Computed values

LaHPo (P-6m2), Ca dopant on a La site (CaLa), growth conditions giving the lowest defect formation energy by r2SCAN with HSE06 band edges (remark: further charges may be stable) → formation energy with Fermi level at valence band top (charge +1) 0.87 eV, formation energy with Fermi level at valence band top (charge -1) 2.75 eV
CaAl2O4 (P21/c), Mg on Al's site, site 4e at 0.3 0.1 0.89, in the growth that favours it most by r2SCAN with HSE06 band edges → formation energy with Fermi level at valence band top (charge +1) 1.64 eV, formation energy with Fermi level at valence band top (charge 0) 2.56 eV, formation energy with Fermi level at valence band top (charge -1) 4.14 eV
CaAs<sub>2</sub>O<sub>6</sub> (P-31m), Si dopant on an As site (SiAs), growth conditions giving the lowest defect formation energy by r2SCAN with HSE06 band edges (remark: further charges may be stable) → formation energy with Fermi level at valence band top (charge 0) 2.03 eV, formation energy with Fermi level at valence band top (charge -1) 3.95 eV
LaZn<sub>3</sub>As<sub>3</sub> (Pnma), La self-interstitial (La<sub>i</sub>), growth conditions giving the lowest defect formation energy by r2SCAN with HSE06 band edges (remark: further charges may be stable) → formation energy with Fermi level at valence band top (charge +3) 2.44 eV, formation energy with Fermi level at valence band top (charge +2) 2.83 eV, formation energy with Fermi level at valence band top (charge +1) 3.25 eV, formation energy with Fermi level at valence band top (charge 0) 3.69 eV
beta-TeO<sub>2</sub>, O vacancy defect (VO), Wyckoff 8c, x = 0.21, y = 0.08, z = 0.67, in the chemical potential limit that most favors the defect by r2SCAN+rVV10 with HSE06 band edges (remark: further charges may be stable) → formation energy with Fermi level at valence band top (charge +2) -1.79 eV, formation energy with Fermi level at valence band top (charge +1) -0.12 eV, formation energy with Fermi level at valence band top (charge 0) 1.27 eV
Ba<sub>2</sub>BN<sub>2</sub>F (Pnma), F vacancy defect (VF), growth conditions giving the lowest defect formation energy by r2SCAN with HSE06 band edges → formation energy with Fermi level at valence band top (charge +1) -1.94 eV, formation energy with Fermi level at valence band top (charge 0) 0.32 eV, formation energy with Fermi level at valence band top (charge -1) 3.92 eV
trirutile ZnSb<sub>2</sub>O<sub>6</sub>, Cl dopant on an O site (ClO), defect at 4f (0.31, 0.31, 0), synthesis conditions under which it forms most readily by r2SCAN with HSE06 band edges → formation energy with Fermi level at valence band top (charge +1) 0.11 eV, formation energy with Fermi level at valence band top (charge 0) 2.85 eV
Al<sub>2</sub>Si<sub>2</sub>O<sub>7</sub> (C2/m), F dopant on an O site (FO), Wyckoff 2c, x = 0, y = 0, z = 0.5, in the chemical potential limit that most favors the defect by r2SCAN with HSE06 band edges (remark: further charges may be stable; The perfect crystal gains by a distortion that a defect or a carrier set off in another calculation, so it is probably unstable at 0 K, and these numbers are for the undistorted form) → formation energy with Fermi level at valence band top (charge +1) -3.41 eV, formation energy with Fermi level at valence band top (charge -1) 7.12 eV